Computed values

rev-vdW-DF2 predicts that [CH3][N]1[Si]2[N]([CH3])[C]12[CH3] adsorbed on Ru(10-11) (remark: this method missed its lab check; a bond is so stretched that an adsorbate may be little more than its pieces) has a reaction energy of formation from gaseous CH4, NH3, SiH4 and H2 of 0.99 eV.
HSE06 (relaxed in HSE06) gives substitutional H on an O site (H_O) in amorphous InGaZnO4 quenched at 3 K/ps (site mean, E_F set to the CBM, μ values = ½E(O2) and ½E(H2)) (remark: a learned potential made the glass; not checked against measurements; some of its traps are shallow in r2SCAN, and may ionise in a larger cell) a formation energy at charge -1 of 4.59 eV.
optB88-vdW//rev-vdW-DF2 gives CFCO adsorbed on Rh(211) (remark: the same calculation in rev-vdW-DF2 missed its lab check) a reaction energy of formation from gaseous H2O, CH4, HF and H2 of 2.72 eV.
rev-vdW-DF2 predicts that BH adsorbed on Mo(110) (remark: this method missed its lab check) has a reaction energy of formation from gaseous BH3 and gaseous H2 of -1.66 eV.
RPBE//rev-vdW-DF2 predicts that BHCl* on Ir(111) (remark: the same calculation in rev-vdW-DF2 missed its lab check) has an E_form (ref. BH3(g), HCl(g), H2(g)) of -1.75 eV.
RPBE//rev-vdW-DF2 gives SiIN(CH3)2 adsorbed on Si-terminated t-MoSi2(112) (remark: the same calculation in rev-vdW-DF2 missed its lab check; some starts fell apart, so it may be short-lived) a formation energy referenced to gas-phase CH4, NH3, SiH4, HI and H2 of 1.13 eV.